Simulation summary

DD-PBE0 on HSE06 geometries predicts that Ga on Zr's site next to a vacancy of O in monoclinic ZrO2 (P21/c) (charge +2, spin 1/2, on the O site with 3 Zr at a mean 2.09 Å, about C1 symmetry, nucleus: Zr with 6 O at 2.02 to 2.20 Å, 2.18 Å from the atom with the most spin) (remark: the isotropic part is numerically unsure by about 3 MHz; the isotropic part lacks core polarization) has an isotropic ⁹¹Zr hyperfine coupling a of 12.7 MHz.